First-principles data

DFT (PBE) predicts that substitutional silicon on the arsenic site (next to 3 Ga and 1 In) in As2GaIn (No. 156) (substitution level 1/18) has a unit-cell edge length a of 4.204 Å, a unit-cell parameter c of 6.958 Å, a mean distance between the dopant and its 4 nearest neighbours of 2.497 Å and a relative change in volume per atom of -0.407 %.
DFT (r2SCAN) predicts that Cd2MgS5Zn2 (No. 160) has a unit-cell edge length a of 7.948 Å and a unit-cell parameter c of 49.23 Å.
DFT (PBEsol) gives substitutional molybdenum on the tantalum site in BO4Ta (No. 141) (substitution level 1/6) a unit-cell edge length a of 6.231 Å, a unit-cell parameter c of 5.468 Å, a mean distance between the dopant and its 8 nearest neighbours of 2.054 Å and a relative change in volume per atom of -0.094 %.
DFT (PBE) predicts that MnOsTi2 (No. 225) has a unit-cell edge length a of 6.094 Å, a calculated density of 10.01 g/cm3, a mean nearest-neighbour distance of 2.639 Å and an avg. distance from Os to its 8 NNs of 2.639 Å.